{"compound": "Zn2GeSiP4", "space_group": "I-4", "method": "r²SCAN", "energy of formation [eV/atom]": -0.35}